According to PBEsol ΔSCF on HSE06 geometries, an In atom (bonded to 5 O at 2.11 to 2.25 Å; 2.4 Å from the defect's centre; 0.1 Å into the amorphous In3GaZn2O8 from the interface) at an O vacancy (charge +2; 0.7 Å into the amorphous In3GaZn2O8 from the interface) in a stack of a-HfO2-coated a-In3GaZn2O8 (remark: atoms' shifts narrowly missed their lab check; one small model of the interface) has a final-state shift ΔE_FS(In 3d) vs. the mean line inside a-In3GaZn2O8 without the defect of -0.08 eV.